Simulation summary

Sn(NH2)2Cl2···NH3 precursor complex on the gas-phase protolysis pathway to Sn(NH2)3Cl + HCl, S = 0 | ωB97M-V//ωB97X-D3(BJ) (remark: not checked against measurements) | enthalpy change from the free reactants at 298 K -48.7 kJ mol⁻¹
HfZrO4 (HZO) (space group Pc, monoclinic), N–La complex (N_O–La_Zr), polar orthorhombic phase, Hf and Zr in alternate (001) planes, charge +1, spin 1/2, on the O site with 2 Hf and 2 Zr at a mean 2.19 Å, about C1 symmetry, nucleus: Zr with 6 O at 1.97 to 2.25 Å and 1 N at 2.17 Å, 2.17 Å from the atom with the most spin | PBEsol on HSE06 geometries (remark: the sign means little, as η is near 1) | ⁹¹Zr quadrupole coupling constant C_Q 41.3 MHz
Cu (fcc) sigma-7 (321)[-111] symmetric tilt grain boundary with Ru solute, Γ = 1/0.96 atoms/nm² | GGA-PBEsol (remark: the same calculation in r2SCAN missed its lab check) | impurity segregation energy from substitutional solution in bulk copper, energetically most favourable site (negative if bound) -0.14 eV
a single Zr adatom at a close-packed step of V(110) | transition-state theory on r2SCAN+rVV10 with PBEsol's prefactor (remark: this method missed its lab check on barriers; the search for paths was incomplete; the prefactor is assumed, and may be tenfold off) | Γ_ex per path for step descent at 25 °C 0.11 s⁻¹ | Γ_ex per path for step descent at 100 °C 53 s⁻¹ | Γ_ex per path for step descent at 250 °C 57000 s⁻¹ | Γ_ex per path for step descent at 400 °C 2.8e+06 s⁻¹
CH3CH2CH3 adsorbed on Rh(100) | rev-vdW-DF2 | vibrational zero-point energy change accompanying adsorption -0.04 eV | net adsorbate charge (Bader partitioning of the electron density) 0.00 e | change in work function due to adsorption of one adsorbate per 1.16 nm² -0.44 eV | maximum harmonic vibrational wavenumber of the adsorbate 3005 cm⁻¹
p(2×2)-O on Ru(0001) at a quarter monolayer in hcp hollows, band of the Zn-C stretch of CH2 bonded to C and Zn (one mode per cell) at the reacting site after the step ZnEt2 → ZnEt* + Et*, 1.0 nm² supercell | GGA-PBEsol (remark: such values missed their lab check in r2SCAN+rVV10; the product may have lower forms) | harmonic frequency 517 cm⁻¹
diamond-cubic Ge (space group Fd-3m), P on Ge's site next to a vacancy of Ge, at the measured lattice, charge -2, spin 1/2, about Cs symmetry, nucleus: Ge with 4 Ge at 2.45 to 2.46 Å, 4.29 Å from the atom with the most spin, mean of 2 alike | HSE (remark: probably depends on the cell's size; sensitive to the k-mesh; the isotropic part lacks core polarization) | germanium-73 hyperfine tensor eigenvalue closest to zero -3.56 MHz | intermediate-magnitude principal value of the ⁷³Ge hyperfine tensor -3.68 MHz | ⁷³Ge A-tensor eigenvalue of largest magnitude -7.29 MHz
reaction Al(CH3CH(CH2)CH3)3F* → Al(CH3CH(CH2)CH3)3* + F* on Al-terminated D023-ZrAl3(110) | r2SCAN+rVV10//rev-vdW-DF2 (remark: the same calculation in rev-vdW-DF2 missed its lab check; only an estimate, as no saddle converged; a reactant or product has no intact minimum) | E_a from the adsorbed reactant 0.93 eV